Calculated properties

[SevenNet-l3i5 (machine-learned potential)] Ba2CuO2F2 in No. 139, neutral antisite barium on the copper sublattice, 35-atom supercell, referenced to the pure elements: defect formation energy = -0.30 eV
[r2SCAN] SrRhGa6 in No. 123, neutral strontium vacancy defect, 32-atom supercell, referenced to the pure elements: defect formation energy = 3.27 eV